When the reaction [TaO(OH)4(H2O)]⁻(aq) + C2H4O3(aq) ⇌ [Ta(C2H2O3)(OH)4]⁻(aq) + 2 H2O (ligand, in any protonation state: glycolate) is calculated with ωB97M-V/C-PCM//B3LYP-D4 with no outer waters (remark: not checked against measurements, and ωB97M-V/SMD's mean absolute error on binding constants is 9.3 log units), the decimal logarithm of the equilibrium constant K at 25 °C is 13.5.
When a nearest-neighbor In_Hf–Ta_Hf pair in monoclinic hafnium dioxide (charge +1, spin 1/2, about C1 symmetry, nucleus: In with 7 O at 2.11 to 2.37 Å, part of the defect, 2.2 Å from the atom with the most spin) is calculated with HSE06 (remark: the isotropic part lacks core polarization), the smallest-magnitude principal value of the ¹¹⁵In hyperfine tensor is -65.1 MHz, the ¹¹⁵In A-tensor principal component (middle in magnitude) is -66.5 MHz and the principal ¹¹⁵In hyperfine coupling constant of largest magnitude is -70.9 MHz.
When a nearest-neighbor Be_Ga–Mn_Ga pair in gallium(III) nitride (charge +1, spin 1, about Cs symmetry, nucleus: Mn with 4 N at 1.72 to 1.84 Å, part of the defect and with the most spin) is calculated with PBEsol on HSE06 geometries, the Voronoi atomic spin population ρ is 1.759 electrons.
When a Ti atom (bonded to 1 H at 1.81 Å, 1 C at 2.16 Å and 3 Al at 2.67 to 2.83 Å; bonded to the added H; in the electrode's outer plane) at H on O's site (1.6 Å into the monoclinic HfO2(001) from the electrode's outer plane) in a stack of monoclinic HfO2(001) between Ti3AlC(001) electrodes is calculated with r2SCAN ΔSCF (remark: atoms' shifts narrowly missed their lab check; one small model of the interface; the stack's own moments are left out), the Ti 2p CLS vs. the same atom with the defect absent is -0.21 eV.
When the reaction Zr* + 4 F* + H2O(g) → Zr vacancy + ZrF3(OH)(g) + HF(g) at a top Zr atom (originally bonded to 6 F) on β-ZrF4(100) (1.54 nm² cell) is calculated with RPBE//r2SCAN+rVV10 (remark: r2SCAN+rVV10 missed its lab check on which materials etch), the overall reaction energy per atom removed is 1.21 eV.
When an O atom (bonded to 1 In and 3 Zn; 2.82 Å from the defect) at two interstitial H from a split H2 (charge 0; as one H on metal and a hydroxyl; the metals nearest to either H are Zn at 1.7 Å, Zn at 1.7 Å, Zn at 2.3 Å, Zn at 2.4 Å and Zn at 2.6 Å) in indium zinc oxide (amorphous, 1 In per 5 Zn) is calculated with HSE06 on r2SCAN geometries (remark: such values missed their lab check; a learned potential made the glass), the ¹⁷O quadrupolar coupling constant C_Q is 1.55 MHz.
When the reaction MoH2Cp2(g) + 5 SiH2I2(g) → MoSi2(s) + 2 cyclo[CH(SiI3)CHCHCHCH](g) + SiI4(g) + 6 H2(g) is calculated with rev-vdW-DF2 (remark: this method missed its lab check, putting depositions too far uphill), the reaction energy (electronic) is -1.97 eV, the ΔrG at 200 °C, pi = 1 bar for every gas is -3.33 eV, the ΔrG at 300 °C, pi = 1 bar for every gas is -3.58 eV and the ΔrG at 400 °C, pi = 1 bar for every gas is -3.85 eV.
When an O atom (bonded to 3 In; 3.67 Å from the defect) at an O vacancy (charge 0; the missing O was bonded to 4 In; nearest metals In at 1.8 Å, In at 2.0 Å, In at 2.4 Å, In at 2.7 Å and In at 3.9 Å) in amorphous In-Ga-Zn oxide (In:Ga:Zn = 10:1:1) is calculated with r²SCAN (remark: such values missed their lab check; a learned potential made the glass), the ¹⁷O quadrupolar coupling constant C_Q is 4.11 MHz and the electric field gradient asymmetry parameter is 0.18.
When In_P in indium(III) phosphide (charge -1, spin 1/2, about Cs symmetry, nucleus: P with 4 In at 2.54 to 2.57 Å, 4.32 Å from the atom with the most spin) is calculated with DD-PBE0 on HSE06 geometries (remark: the isotropic part lacks core polarization), the ³¹P isotropic hyperfine interaction a_iso is 40.3 MHz and the dipolar ³¹P hyperfine coupling T (A∥ = A_iso + 2T) is 12.9 MHz.
When the reaction As-Se + H2 → As-H + H-Se of one molecule with one As-Se bond in amorphous As2Se3 (at one 2.67 Å bond picked for a low transition state, with the attacked As bonded to 3 Se, and the leaving Se to 2 As at an angle of 108° to the bond) is calculated with rev-vdW-DF2 on r2SCAN+rVV10 geometries (remark: not checked against measurements; a learned potential made the glass), the relative energy ΔE of the reactant complex (free gas + empty glass = 0) is 0.33 eV.
We ran G0W0@ωB97X-D3(BJ)//ωB97X-D3(BJ) on gaseous InF (name: indium monofluoride) (remark: not checked against measurements) and found that its negative of the energy of occupied level 2 relative to vacuum, counted from the highest, degenerate levels grouped is 12.5 eV, its negative of the energy of occupied level 3 relative to vacuum, counted from the highest, degenerate levels grouped is 14.0 eV, its negative of the energy of occupied level 4 relative to vacuum, counted from the highest, degenerate levels grouped is 24.9 eV and its negative of the energy of occupied level 5 relative to vacuum, counted from the highest, degenerate levels grouped is 33.6 eV.
When a nearest-neighbor B_Ge–O_i pair in zinc blende Si0.5Ge0.5 (F-43m) (an ordered alloy, charge -1, Cs symmetry, local vibrational mode: the 10th highest of 11, in a phonon gap) is calculated with r²SCAN (remark: its lab check passed, but had no case like this), the harmonic ¹⁶O → ¹⁸O isotope shift for the defect O atom is -0.4 cm^-1, the ¹¹B→¹⁰B isotope shift of the harmonic frequency for the defect's B atom is 1.5 cm^-1 and the harmonic frequency shift on substituting ³⁰Si for ²⁸Si at a neighboring site 2.11 Å from the defect B atom is -2.7 cm^-1.
When an O atom (bonded to 2 Ga and 1 Zn; 3.07 Å from the defect) at an O vacancy holding two H (charge 0; as two H on metals; the missing O was bonded to 2 In, 1 Ga and 1 Zn; nearest metals In at 2.0 Å, In at 2.2 Å, Ga at 2.3 Å, Zn at 2.8 Å and Ga at 3.3 Å) in amorphous In-Ga-Zn-O (In:Ga:Zn = 3:1:2) is calculated with r²SCAN (remark: not checked against measurements; a learned potential made the glass; includes a lasting rearrangement of the glass; with the core hole its sign may differ), the initial-state O 1s binding energy relative to the average for oxygen in the defect-free film is 0.02 eV and the O 1s binding energy shift without final-state effects, relative to the same atom in the absence of the defect is 0.09 eV.
We ran LAK on r2SCAN geometries on Zn2SnO4 (P4122) with Ce on 6.25% of the Zn sites (1.5×10²¹ cm⁻³) (periodic array of neutral dopants, site beside 4 O, at the undoped r2SCAN lattice, site symmetry 2, no spin-orbit coupling) (remark: not checked against measurements) and found that its Ce character of the CBM is 1.2 % and its conduction band edge spin splitting (minority minus majority) is 0.012 eV.
We ran RPBE ΔSCF on r2SCAN+rVV10 geometries on a C atom (in CH3; bonded to 3 H, and to 3 Rh of the surface) of the adsorbed product of the step Pt(MeCp)Me3 → Pt(MeCp)Me2* + Me* on pristine Rh(111) (areal coverage of 1.01 per square nanometer) (remark: not checked against measurements; the product may have lower forms) and found that its core-level C 1s binding-energy shift (relative to C bonded to 3 H and C in gaseous Pt(MeCp)Me3, after adding the adsorbate-free surface's work function) is -1.77 eV.
We ran scalar-relativistic CCSD(T) on an isolated pair of neutral Ta and Pb atoms (lowest electronic state found, head-on collision, by centre-of-mass energy) (remark: not checked against measurements; lacks spin-orbit coupling, which matters here) and found that its minimum interatomic separation R_min in a collision at 1 eV is 2.104 angstrom, its minimum interatomic separation R_min in a collision at 3 eV is 2.014 angstrom, its minimum interatomic separation R_min in a collision at 10 eV is 1.822 angstrom and its minimum interatomic separation R_min in a collision at 100 eV is 1.290 angstrom.